Computed values

Crystal; Case; Theory; Remark; Hf-O distance at the transition state (a bond that the reaction forms) [Å]; I-Ta distance at the transition state (a bond that the reaction forms) [Å]; Hf-I distance at the transition state (a bond that the reaction breaks) [Å]; Lower bound on the transition state's imaginary frequency [cm-1]
amorphous Ta2O5 with 4.7 OH per nm²; reaction HfI4 → HfI3* + I*, 1.27 nm² cell; r²SCAN+rVV10; "one patch of a glass that a learned potential made; the saddle covers only part of the step; the slab has a lower form"; 2.91; 3.97; 3.00; 15